Computed values

Crystal; Space group; Case; Theory; Remark; Result
Mn3 Ru1 V4; Pmmm, #47; -; PBEsol; -; calculated E_gap 0.00 eV
Ag1 Ca2 Cl6 Li1; R3, #146; +1% biaxial strain parallel to (0001); AM05; -; electron effective mass 0.53 mₑ
Mg1 O3 V1; Cmcm, #63; -; PBEsol; -; maximum spin magnetic moment on a single atom 0.689 Bohr magnetons
Re1 Ru2 Y2; Immm, #71; -; r2SCAN; -; Debye temperature derived from elastic moduli 266.6 K
Cl1 F6 K1; R-3m, #166; -; DSH; -; calculated direct band gap 7.149 eV
Ca2 In1 Ir1 Pd1; Pmmn, #59; Pmmn configuration, 0% heteroatomic pairs; PET-OMat-S (machine-learned potential); -; E_form -0.60 eV/atom
Ag3 Co2 Ir3; Amm2, #38; with the lattice vectors of Co2Ag3Cu3; r2SCAN; -; magnetic moment 0.71 Bohr magnetons per atom
Au3 Mg4 Sb1; I4/mmm, #139; -; PET-MAD-S 1.6 (machine-learned potential); doubtful: it relaxed to a cell whose proportions differ from the given one's by over 8%; bulk modulus B 66 GPa